## SrSc2PbO6 (space group P4/mmm), at 2 GPa
PET-MAD-S 1.6 (machine-learned potential) results
volume: 13.6 Å³ per atom